Task: estimate the HSE06 on r2SCAN geometries result for a Zn atom (bonded to 4 O at 1.90 to 2.10 Å) in amorphous oxide with a metal composition of In:Ga:Zn = 5:1:3 (defect-free, quenched sample 3) (remark: such values missed their lab check; a learned potential made the glass).
Answer: nuclear quadrupole coupling constant C_Q of ⁶⁷Zn 25.0 MHz

Task: estimate the scalar-relativistic LDA result for the isolated neutral C–Mg diatomic system (lowest electronic state found, relative to the separate atoms) (remark: not checked against measurements).
Answer: energy relative to the separated atoms at R = 0.07 Å 9403.7 eV, energy relative to the separated atoms at R = 0.1 Å 5596.9 eV, energy relative to the separated atoms at R = 0.125 Å 3927.9 eV, energy relative to the separated atoms at R = 0.15 Å 2891.5 eV, energy relative to the separated atoms at R = 0.2 Å 1745.6 eV and energy relative to the separated atoms at R = 0.25 Å 1160.0 eV

Task: estimate the ωB97X-D3(BJ) result for gaseous Sc(SH)3⁻ (doublet, anion of: tris(sulfanyl)scandium).
Answer: zero-point vibrational energy 0.671 eV, lowest vibrational frequency in the harmonic approximation 56 cm^-1 and maximum harmonic vibrational wavenumber 2727 cm^-1

Task: estimate the rev-vdW-DF2 result for pseudomorphic Ti on Ag(100) (remark: the same calculation in r2SCAN+rVV10 missed its lab check on wetting).
Answer: wetting energy per atom for monolayer 1 (relative to unstrained bulk metal, negative if wetting is favorable) 0.85 eV, film growth energy per atom for monolayer 2, referenced to the relaxed bulk metal -0.62 eV, film growth energy per atom for monolayer 3, referenced to the relaxed bulk metal 0.15 eV, Δγ for the first monolayer, bulk-metal reference 1.60 J m⁻², binding energy per atom of the first monolayer relative to free atoms (positive = bound) 4.54 eV and ΔE_bury per atom (first ML beneath one substrate layer) -0.73 eV

Q: What does DD-PBE0 on HSE06 geometries give for N on O's site in θ-Al2O3 (C2/m) (charge 0, spin 1/2, on the O site with 3 Al at a mean 1.79 Å, about Cs symmetry, nucleus: O with 3 Al at 1.75 to 1.87 Å, 2.85 Å from the atom with the most spin, mean of 2 alike)?
A: The ¹⁷O isotropic hyperfine coupling constant is -2.36 MHz, the anisotropic ¹⁷O hyperfine coupling constant b (A∥ = a + 2b) is -2.16 MHz, the ¹⁷O nuclear quadrupole coupling e²Qq/h is 2.96 MHz and the net unpaired spin inside the atomic Voronoi polyhedron is 0.010 electrons.

Task: estimate the (RPA+rSE)@PBEsol//r2SCAN+rVV10 result for the reaction HF(g) → HF(surface, split or whole) on initially bare Si0.5Ge0.5(100), with buckled dimers (p(2×2)), after adsorbing 4.9 HF per nm² (1.23 nm² cell) (remark: r2SCAN+rVV10 missed its lab check on metals; a rebuilt layer, which a real surface needn't reach; one random arrangement of the alloy).
Answer: coverage-averaged reaction energy, 0 → this coverage -2.43 eV

Task: estimate the transition-state theory with Eckart tunneling on PBE0-D3(BJ)//ωB97X-D3(BJ) result for the gas-phase reaction WF6 + HOSiH2OSiH2OH → W(OSiH2OSiH2OH)F5 + HF (path: proton relay through the neighboring OH; second reactant: a molecular model of a pair of neighbouring silanols; surface modeled: silica) (remark: not checked against measurements; the direct proton transfer may be lower).
Answer: common logarithm of the high-pressure limiting rate coefficient in cm³ molecule⁻¹ s⁻¹ at 100 °C -24.1, common logarithm of the high-pressure limiting rate coefficient in cm³ molecule⁻¹ s⁻¹ at 200 °C -22.6, common logarithm of the high-pressure limiting rate coefficient in cm³ molecule⁻¹ s⁻¹ at 300 °C -21.6 and common logarithm of the high-pressure limiting rate coefficient in cm³ molecule⁻¹ s⁻¹ at 400 °C -20.9

Q: What does rev-vdW-DF2//r2SCAN+rVV10 give for bis(tert-butylimido)bis(dimethylamido)molybdenum adsorbed on a full inhibitor layer of acetylacetone (enol) (bound by Hacac → C5H7O2* + ½ H2; 2.7 per nm²), less one molecule per cell, on pristine W(110) (1.48 nm² cell) (remark: not checked against measurements; the inhibitors move aside, over an unknown barrier)?
A: The molecular adsorption energy (negative if bound) is -0.19 eV.

Q: What does transition-state theory on ωB97M(2)//PBE0-D3(BJ) give for the gas-phase reaction Ru(EtCp)(dmpd) + NH3 → Ru(dmpd)(NH2) + EtCpH (dmpd: 2,4-dimethylpentadienyl) (remark: not checked against measurements; the saddle lies below the separated products; the barrier from the reactants' complex may be much higher)?
A: The common logarithm of the pseudo-unimolecular rate constant in s⁻¹ at 200 °C with the co-reactant at 100 Pa is -20.7, the common logarithm of the pseudo-unimolecular rate constant in s⁻¹ at 300 °C with the co-reactant at 100 Pa is -16.1 and the common logarithm of the pseudo-unimolecular rate constant in s⁻¹ at 400 °C with the co-reactant at 100 Pa is -13.4.

Q: What does DD-RSH-CAM give for a C interstitial defect (C_{i}) in alpha-dibismuth tritelluride?
A: The r_min(C–Te), charge state q = +4 is 2.20 Å, the r_min(C–Te), charge state q = +2 is 2.22 Å and the r_min(C–Te), charge state q = -2 is 2.11 Å.

Q: What does r2SCAN-D4//ωB97X-D3(BJ) give for gaseous Pd(OAc) (name: (acetato)palladium) (remark: not checked against measurements)?
A: The adiabatic ionisation energy is 8.34 eV, the adiabatic electron affinity (AEA) for forming the rearranged anion is 1.28 eV and the vertical detachment energy of the isomerized anion is 2.25 eV.

Q: What does HISS give for a Ga vacancy with added 2 H near the interface of amorphous SiO2 on amorphous InGaZnO4 (model 2) (2.4 Å into the amorphous InGaZnO4 from interface 1) (remark: one site in one model; shallow levels aren't counted; the defect moves or rebonds away from this site; includes a wider rearrangement of the stack)?
A: The stable defect charge at EF − EV = 0, with EV that of a-InGaZnO4 is 3 e and the stable defect charge for the Fermi level at the bottom of the conduction band of amorphous InGaZnO4 is -1 e.